DFT (r2SCAN) run on tetragonal CrFe2Cu in I4/mmm (remark: doubtful; without LO-TO splitting) finished: highest optical phonon frequency at Γ = 284 1/cm
DFT-PBEsol run on monoclinic Hf2Pd3Au4 in C2/m (remark: without LO-TO splitting) finished: highest optical phonon frequency at Γ = 174 1/cm
PET-MAD-S 1.6+D3(BJ) (machine-learned potential) run on tetragonal Cs2CuAuC4 in P4/mmm (remark: without LO-TO splitting) finished: highest optical phonon frequency at Γ = 1979 1/cm
DFT-PBEsol run on tetragonal LaScO in P4/nmm (remark: without LO-TO splitting) finished: highest optical phonon frequency at Γ = 406 1/cm
MACE-MPA-0 (machine-learned potential) run on monoclinic Cd4GeSiO8 in P2/m (remark: without LO-TO splitting) finished: highest optical phonon frequency at Γ = 682 1/cm
MACE-MPA-0 (machine-learned potential) run on orthorhombic IrCo5Pt2 in Amm2 (remark: without LO-TO splitting) finished: highest optical phonon frequency at Γ = 224 1/cm
SevenNet-l3i5 (machine-learned potential) run on tetragonal Pb4ZnSeTe4 in I4/mmm (remark: without LO-TO splitting) finished: highest optical phonon frequency at Γ = 228 1/cm
MACE-MPA-0 (machine-learned potential) run on tetragonal RuCo3CuAl3 in P4mm (remark: without LO-TO splitting) finished: highest optical phonon frequency at Γ = 365 1/cm
r2SCAN+D3(BJ)-ATM run on 4H-GeC, uniaxially strained by -4.5% along [0001], zero transverse strain (remark: without LO-TO splitting) finished: highest optical phonon frequency at Γ = 862 1/cm
EAM (force field) run on rhombohedral Al2W5 in R-3m (remark: without LO-TO splitting) finished: highest optical phonon frequency at Γ = 297 1/cm
DFT-PBEsol run on rhombohedral Sc2NbMo3 in R-3m (remark: without LO-TO splitting) finished: highest optical phonon frequency at Γ = 307 1/cm
MACE-MPA-0 (machine-learned potential) run on KCuMnCl6 in P312 (remark: without LO-TO splitting) finished: highest optical phonon frequency at Γ = 276 1/cm
DFT-PBEsol run on tetragonal Mo4IrRhNi2 in P4/mmm (remark: without LO-TO splitting) finished: highest optical phonon frequency at Γ = 227 1/cm
PET-OMat-S (machine-learned potential) run on Mn12Ge5 in R32 (remark: without LO-TO splitting) finished: highest optical phonon frequency at Γ = 310 1/cm
N12 run on trigonal Na2BeSnP2 in P3m1 (remark: without LO-TO splitting) finished: highest optical phonon frequency at Γ = 627 1/cm
MACE-MPA-0 (machine-learned potential) run on Y4PSe2S in P2/m (remark: without LO-TO splitting) finished: highest optical phonon frequency at Γ = 305 1/cm